Computed values

Compound & Theory & Remark & Result \\
\hline
BaSiO3(001)/SnO2(100) heterojunction, fit 2 & r²SCAN+rVV10 with HSE06 band edges & - & valence band discontinuity ΔE_v (positive if higher in BaSiO3) -0.630 eV; conduction band discontinuity ΔE_c (positive if higher in BaSiO3) 2.98 eV \\
Zn2V2O7(021) with a Ni3P(110) overlayer & r²SCAN+rVV10 & this method failed a lab check: work of separation & work of separation W_sep 0.875 J m-2 \\
Sb2S3(100) with a Mg2Ge(111) overlayer & r²SCAN+rVV10 & - & work of separation W_sep 0.498 J m-2; shortest film–substrate distance 2.47 Å; interfacial dipole shift -0.914 eV \\
Lu3Ti on amorphous ZrO2 & DFT (r2SCAN) & a learned potential made the glass & electrode work function (WF) after interface cleavage 3.19 eV; work of adhesion W_ad for rigid separation 4.86 J m-2 \\
Na3P(0001) with a NiSi(001) overlayer & r²SCAN+rVV10 & this method failed a lab check: work of separation & work of separation W_sep 1.04 J m-2 \\
P4/nmm SrTiN2(001) on Pm-3m SrTiO3(100) & r²SCAN+rVV10 with HSE06 band edges & - & valence band discontinuity ΔE_v (positive if higher in SrTiN2) 1.24 eV; conduction band discontinuity ΔE_c (positive if higher in SrTiN2) -0.179 eV \\
cubic CdS(110) with a FeGa3(001) overlayer, fit 2 & r²SCAN+rVV10 & - & work of separation W_sep 0.994 J m-2; shortest film–substrate distance 2.22 Å; interfacial dipole shift -0.441 eV \\
Zn2SiO4(21-31) with a V2AlC(0001) overlayer & r²SCAN+rVV10 & this method failed a lab check: work of separation & work of separation W_sep 2.62 J m-2 \\
CoPt(100) deposited on hexagonal BN(0001) & r²SCAN+rVV10 with HSE06 band edges & this method failed a lab check: a barrier's change between two metals on one substrate & n-type SBH 2.14 eV; p-type SBH 3.38 eV \\
GaS/ZrNCl van der Waals heterostructure & r²SCAN+rVV10 with HSE06 band edges & this method failed a lab check: barrier for holes & valence band discontinuity ΔE_v (positive if higher in ZrNCl) -0.605 eV \\
bilayer CaThBr6 & r²SCAN+rVV10 & this method failed a lab check: normal stiffness & normal stiffness 49.9 GPa/nm \\
NiB(010) with a fcc Co(111) overlayer & r²SCAN+rVV10 & - & work of separation W_sep 3.48 J m-2; shortest film–substrate distance 1.99 Å; Φ(Co) − Φ(NiB) 0.0795 eV \\